Simulation summary

Crystal; System; Method; Remark; Migration barrier of the pair of substitutional Si and a vacancy on Rh sites (along [-101]) [eV]; Migration barrier of the pair of substitutional Si and a vacancy on Rh sites (along [1-21]) [eV]
diffusion of Si along the Rh(111)–TaN(0001) coincidence boundary, with N-terminated WC-type TaN; 16:13 surface unit cells, twist angle 13.9°, in-plane strain in TaN of 1.5% and 1.5%; r²SCAN; "this method missed its lab check; an idealized interface"; 1.70; 1.70